Computed values

[DFT (PBEsol)] perovskite BaTiO3 with 1 Al for Ti and 1 Nb for Ti in 8 formula units, lowest arrangement found, stress-free, space group Cm (remark: not checked against measurements): min. optical phonon freq. at Γ (40 atoms/cell, no NAC) = 97 cm-1, Gamma-point frequency of the top optical branch (40-atom cell, nonanalytic term omitted) = 788 cm-1
[DFT (PBEsol)] (111)-oriented BaTiO3/BaZrO3 perovskite superlattice, alternating 3 and 1 cation planes, zero stress, space group P1 (remark: not checked against measurements; functionals give different space groups): min. optical phonon freq. at Γ (40 atoms/cell, no NAC) = 87 cm-1, Gamma-point frequency of the top optical branch (40-atom cell, nonanalytic term omitted) = 785 cm-1
[DFT (PBEsol)] rutile TiO2 with 2 W for Ti and 1 Ti vacancy in 16 formula units, lowest arrangement found, stress-free, space group Fmm2 (remark: not checked against measurements): min. optical phonon freq. at Γ (47 atoms/cell, no NAC) = 45 cm-1, Gamma-point frequency of the top optical branch (47-atom cell, nonanalytic term omitted) = 925 cm-1
[DFT (PBEsol)] perovskite-phase SrZrO3 with 1 gallium substituted for zirconium and 1 hydrogen interstitial for every 8 formula units, lowest in energy of the arrangements tried, cell shape and volume relaxed, space group P1 (remark: not checked against measurements): min. optical phonon freq. at Γ (41 atoms/cell, no NAC) = 70 cm-1, Gamma-point frequency of the top optical branch (41-atom cell, nonanalytic term omitted) = 3004 cm-1
[DFT (PBEsol)] Ruddlesden-Popper Sr5Ti4O13 with 1 Zr for Ti in 2 formula units, stress-free, space group P1 (remark: not checked against measurements): min. optical phonon freq. at Γ (44 atoms/cell, no NAC) = 31 cm-1, Gamma-point frequency of the top optical branch (44-atom cell, nonanalytic term omitted) = 816 cm-1
[DFT (PBEsol)] a (111) superlattice of rock-salt MgO and ZnO, 2 and 1 cation planes in turn, stress-free, space group P-3m1 (remark: not checked against measurements): min. optical phonon freq. at Γ (24 atoms/cell, no NAC) = 133 cm-1, Gamma-point frequency of the top optical branch (24-atom cell, nonanalytic term omitted) = 614 cm-1
[DFT (PBEsol)] perovskite BaZrO3 with 1 La for Ba and 1 Li for Ba in 8 formula units, lowest arrangement found, stress-free, space group Pm (remark: not checked against measurements): min. optical phonon freq. at Γ (40 atoms/cell, no NAC) = 37 cm-1, Gamma-point frequency of the top optical branch (40-atom cell, nonanalytic term omitted) = 786 cm-1